First-principles data

Formula	Space group	Method	Result	experiment
AsCa$_{4}$S$_{4}$Sc	I4/mmm	r²SCAN	density 3.01 g/cm³; energy above competing phases 45 meV/atom; cohesive energy 4.95 eV/atom	-
Mn$_{6}$NaO$_{12}$P	I4$_{1}$/acd	r2SCAN+U	density 4.55 g/cm³; energy above competing phases 6 meV/atom	-
aluminum(III) oxide	P2/m	r²SCAN	density 3.14 g/cm³; energy above competing phases 245 meV/atom; cohesive energy 6.21 eV/atom	Al2O3 (hexagonal, R-3c): density = 4 g/cm³; Al2O3 (phase not stated): cohesive energy = 6.428 eV per atom
Ag2HfIrO5	C2/m, #12	r²SCAN	density 9.48 g/cm³; energy above competing phases 171 meV/atom; cohesive energy 5.18 eV/atom	-